Gd2Mo3O12 (space group C2/c), at 300 K by DFT-r2SCAN → lattice component of thermal conductivity (κl) 0.96 W/mK, isotopically pure lattice thermal conductivity 0.96 W/mK, phonon thermal conductivity for a grain size of 100 nm 0.93 W/mK, thermal diffusivity α (lattice only) 0.43 mm²/s, CV 2.25 MJ/(m³ K), heat-capacity-weighted phonon–phonon linewidth in per cent of frequency 7.1
silver scandium sulfide (AgScS2) (space group P-3m1, No. 164), hole transport by r²SCAN+SOC (remark: The undoped crystal's own electrons and holes change the coefficient by 10 μV/K or more up to 10¹⁸ per cm³ at 900 K, and the second set's often at heavier doping and lower temperature too. Those values hang on the gap, and on giving electrons and holes the same relaxation time. r2SCAN usually makes a gap too narrow. HSE06 gives these bands a gap of 1.91 eV) → thermoelectric power at 600 K and a carrier density of 1e+18 cm⁻³ 716 μV/K, thermoelectric power at 600 K and a carrier density of 1e+19 cm⁻³ 518 μV/K, thermoelectric power at 600 K and a carrier density of 1e+20 cm⁻³ 329 μV/K, thermoelectric power at 600 K and a carrier density of 1e+21 cm⁻³ 157 μV/K